Aurivillius-phase strontium bismuth tantalate in Cmc2_1, K_{Bi} center by HSE06 hybrid DFT (remark: the carriers may be the host's own; a charge may not be stable; the host's gap is unsure) → transition level above valence band (+3/+2) 0.65 eV, transition level below conduction band (+3/+2) 3.14 eV
carbon (C) in Fd-3m, F_{C} center, total magnetic moment 0 μB for q = +1 and 1 μB for q = 0 by DD-r2SCAN → transition level above valence band (+1/0) 1.17 eV, transition level below conduction band (+1/0) 4.42 eV
interstitial Tl in amorphous SiO2, averaged over the lowest-energy site in each cell by r2SCAN+rVV10 on r2SCAN geometries (remark: not checked against measurements; a learned potential made the glass; a charge between them is left out, as it didn't stay on the guest; inside a band) → transition level above valence band (+3/+1) -1.35 eV
interstitial Co atom in a-SiC:H with 42% H, averaged over the lowest-energy site in each cell by r2SCAN+rVV10 on r2SCAN geometries (remark: not checked against measurements; the glass is a bond-switching model) → transition level above valence band (+1/0) 0.73 eV, transition level above valence band (0/-1) 1.76 eV
Al7InN8 in Cm, Gd_{In} center, alloy with an ordered atomic arrangement by DD-RSH-CAM (remark: a charge may not be stable; 4f levels left out) → transition level above valence band (+2/+1) 0.07 eV, transition level below conduction band (+2/+1) 5.15 eV
CuAu-ordered AlGaAs2 in P-4m2, O_{As} center, alloy with an ordered atomic arrangement by G₀W₀@r2SCAN + r2SCAN relaxation energies (remark: not converged with the cell's size; not checked against measurements) → transition level above valence band (+1/-1) 1.20 eV
an extra Mo atom in amorphous Zn2SiO4, mean over cells' lowest sites by r2SCAN+rVV10 on r2SCAN geometries (remark: not checked against measurements; a learned potential made the glass) → transition level above valence band (+4/+3) 0.70 eV
wurtzite gallium nitride in P6_3mc, Nb_{Ga} center, total magnetic moment 0 μB for q = +2 and 1 μB for q = +1 by HSE06 hybrid DFT → transition level above valence band (+2/+1) 2.36 eV, transition level below conduction band (+2/+1) 0.85 eV
monoclinic hafnium oxide in P2_1/c, B_{Hf} center, total magnetic moment 1 μB for q = 0 and 0 μB for q = -1 by HSE06 hybrid DFT (remark: it has rearranged away from the named sites) → transition level above valence band (0/-1) 0.87 eV, transition level below conduction band (0/-1) 4.85 eV
ferroelectric orthorhombic zirconia, Ir_{Zr} center by r2SCAN with HSE06 band edges (remark: spin-orbit coupling matters here, and is left out; less sure for a partly filled d or f shell; the host's gap may be too narrow) → transition level above valence band (+2/+1) 1.28 eV, transition level below conduction band (+2/+1) 4.22 eV, transition level above valence band (+1/0) 1.92 eV, transition level below conduction band (+1/0) 3.58 eV, transition level above valence band (0/-1) 2.65 eV, transition level below conduction band (0/-1) 2.85 eV
trigonal yttrium oxyfluoride, S_{O} center by HSE06 hybrid DFT (remark: an unsure finite-size correction; the host's gap may be too narrow) → transition level above valence band (+6/+2) 1.45 eV, transition level below conduction band (+6/+2) 5.18 eV
cubic scandium oxide, Si_{i} center by HSE06 hybrid DFT (remark: a lower state may be missing; the host's gap may be too narrow; this method missed its lab check) → transition level above valence band (+4/+2) 3.80 eV, transition level below conduction band (+4/+2) 1.92 eV, transition level above valence band (+2/0) 4.57 eV, transition level below conduction band (+2/0) 1.15 eV, transition level above valence band (0/-2) 5.00 eV, transition level below conduction band (0/-2) 0.71 eV
tetragonal barium titanate, Mg_{Ba} center by r2SCAN with HSE06 band edges (remark: the perfect host is probably unstable at 0 K; the carriers may be the host's own; a charge may not be stable; the host's gap is unsure; the carriers probably lie mostly on the host's atoms) → transition level above valence band (+2/0) 0.56 eV, transition level below conduction band (+2/0) 2.74 eV
interstitial O in a-InGaZnO4 at a reduced density of 5.24 g/cm³, site that at defect charge 0 hosts a peroxo group, with two O–In bonds of 2.15 and 2.43 Å from one O and two of 2.15 and 2.23 Å from the other by HSE06 hybrid DFT (remark: a learned potential made the glass; not checked against measurements, and a related check on crystals missed; one site in one model; includes a lasting rearrangement of the glass) → transition level above valence band (0/-2) 1.48 eV
hexagonal lanthanum oxide in P-3m1, Sr_{La} center by r2SCAN with HSE06 band edges (remark: r2SCAN misplaces the host's 4f levels; the host's gap may be too narrow; the carriers probably lie mostly on the host's atoms; this method missed its lab check) → transition level above valence band (+1/-1) 0.85 eV, transition level below conduction band (+1/-1) 4.44 eV
orthorhombic antimony selenide in Pnma, Er_{Sb} center, 4c Wyckoff site, 6 Se neighbors, mean distance 2.95 Å by DD-RSH-CAM (remark: the carriers may be the host's own; a charge may not be stable; 4f levels left out) → transition level above valence band (+2/0) 0.28 eV, transition level below conduction band (+2/0) 1.12 eV, transition level above valence band (0/-2) 1.32 eV, transition level below conduction band (0/-2) 0.08 eV